monoclinic Rb2Ca3Br8 (space group #12) by r2SCAN+rVV10 → ΔEf -2.2 eV/atom
C6H10N4 (space group P21/c) by r2SCAN+rVV10 → n(C 2p) per atom summed over filled states 2.6, VBM-referenced center of mass of the occupied C 2p partial DOS -5.78 eV, n(H 1s) per atom summed over filled states 0.5, VBM-referenced center of mass of the occupied H 1s partial DOS -7.76 eV, n(N 2p) per atom summed over filled states 4.0, VBM-referenced center of mass of the occupied N 2p partial DOS -6.29 eV
AuSn2Sb (space group R3m) by HSE06 → computed VBM–CBM gap 0.0 eV
tetragonal Ag4Au5 (space group #139) by r2SCAN → imaginary part of the dielectric constant due to interband transitions at 3 eV 4.5, imaginary part of the dielectric constant due to interband transitions at 5 eV 4.1